Calculated properties

monoclinic hafnium oxide, Ir_Hf, total magnetic moment 1 μB for q = -4 and 0 μB for q = -5, metastable configuration at q = -5 | HSE06 + one-dimensional multiphonon theory (remark: one charge is never the lowest (negative U); an unsure charge correction; the repulsion is overstated; depends on where the coupling is taken; such values missed their lab check badly, and real capture can be far faster) | direct multiphonon electron capture cross-section at 300 K, charge state -4: 1.7e-24 cm² | direct multiphonon electron capture cross-section at 450 K, charge state -4: 4.9e-23 cm² | direct multiphonon rate coefficient for electron capture at T = 300 K into the defect with initial charge q = -4: 1.6e-17 cm³/s
4H-silicon carbide, Ti_i, total spin moment of 0 μB in the +4 charge state and 1 μB in the +3 charge state | HSE06 + one-dimensional multiphonon theory (remark: an unsure charge correction; the repulsion is overstated; depends on where the coupling is taken; such values missed their lab check badly, and real capture can be far faster) | hole capture cross section by direct multiphonon emission at 300 K for the defect in charge state +3: 1.2e-22 cm² | hole capture cross section by direct multiphonon emission at 150 K for the defect in charge state +3: 1.2e-24 cm² | hole capture cross section by direct multiphonon emission at 450 K for the defect in charge state +3: 1.1e-21 cm² | hole capture coefficient Cp at 300 K by direct multiphonon capture, initial charge state +3: 1.1e-15 cm³/s | thermal activation energy of σp near 300 K, hole capture by the defect in charge state +3: 0.15 eV
β-silicon nitride (P6_3/m, No. 176), substitutional vanadium impurity at the Si site, total spin moment of 1 μB in the 0 charge state and 2 μB in the -1 charge state | HISS + one-dimensional multiphonon theory with HSE06 coupling (remark: other routes probably dominate; depends on where the coupling is taken; such values missed their lab check badly, and real capture can be far faster) | hole capture cross section by direct multiphonon emission at 300 K for the defect in charge state -1: 2.7e-21 cm²